substitutional nitrogen (N_O) with additional hydrogen near the a-HfO$_2$/a-InGaZn$_4$O$_7$ heterointerface, 2.7 Å into the amorphous InGaZn4O7 from interface 1 by HSE06 hybrid DFT (remark: one site in one model; the glass itself may hold the carrier; the passivant doesn't stay bonded at the defect; includes a wider rearrangement of the stack; an unsure charge correction; its depth differs with its charge; this method missed its lab check) -> +6/+5 CTL referenced to the VBM of amorphous InGaZn$_4$O$_7$ 0.54 eV, +5/0 CTL referenced to the VBM of amorphous InGaZn$_4$O$_7$ 2.13 eV
V_Si near the Al$_2$O$_3$/Si(001) interface, 1.8 Å into the Si from interface 2, the lower (001) face of Si against Al2O3, at a site bonded to 4 Si by r2SCAN meta-GGA (remark: one site in one model; a nearby site is lower; a lower state of another sort isn't counted; the defect moves or rebonds away from this site; includes a wider rearrangement of the stack; the carrier is trapped on other atoms nearby; the same calculation in HSE06 missed its lab check) -> effective correlation energy U_eff at charge state 0 1.91 eV, effective correlation energy U_eff at charge state -1 0.06 eV
cubic NbC (space group Fm$\bar{3}$m, cubic), Cd diffusion by exchange with a vacancy, on Nb's site, paired with a vacancy of Nb by PBEsol on r2SCAN geometries (remark: the same calculation in r2SCAN missed its lab check; the ideal crystal is unstable in this method; an upper bound) -> activation energy of diffusion at a fixed vacancy concentration 3.32 eV
orthorhombic RhSi (space group Pnma, orthorhombic), dissolved Cu, rich limits set by the pure elements or spontaneous vacancies, ignoring other compounds by RPBE on r2SCAN geometries (remark: the same calculation in r2SCAN missed its lab check; this route is in doubt) -> equilibrium E$_a$ for Rh-vacancy-assisted diffusion from the ground-state site, Rh-rich 5.89 eV, activation energy for Rh-vacancy-mediated diffusion at equilibrium under Si-rich conditions, referenced to the most stable site 3.50 eV
SiO2 on Si(001), added Sb atom (bonded to 3 O at 1.92 to 1.98 Å; 3.0 Å into the amorphous SiO2 from the interface) at a Si dangling bond (backed by three O) with Sb in place of the Si (charge 0; 3.0 Å into the amorphous SiO2 from the interface) in a stack by HSE06 hybrid DFT (remark: one small model of the interface) -> ground-state IAO charge of Sb 1.58 e
clean Ru(0001), band of the up-and-down vibration of H bonded to three Ru (mixed with the in-plane vibration of H bonded to three Ru; one mode per cell) at the reacting site after the step BH3 → BH2* + H*, 1.0 nm² cell by r2SCAN+rVV10 (remark: such values missed their lab check in r2SCAN+rVV10; the product may have lower forms) -> wave number (harmonic) 1262 cm-1, harmonic frequency with H replaced by D 896 cm-1
Ta at the fcc Cu Σ17(410)[001] symmetric tilt grain boundary, substituting on the most compressed Cu site, one solute atom per 0.79 nm² by r2SCAN meta-GGA (remark: this method missed its lab check) -> solute binding energy relative to a substitutional site in bulk Cu, negative if bound 0.69 eV
Ru(chd)(CO)3 adsorbed on Ru/Si-terminated CsCl-type RuSi(110) precovered with 12.9 Si per nm², 1.7 nm² cell, chd: 1,3-cyclohexadiene by r2SCAN+rVV10//rev-vdW-DF2 (remark: the same calculation in rev-vdW-DF2 missed its lab check on clean surfaces; the clean surface was searched harder than the layer; it binds differently on the clean surface) -> change in adsorption energy relative to the clean surface (positive = weaker binding) 1.23 eV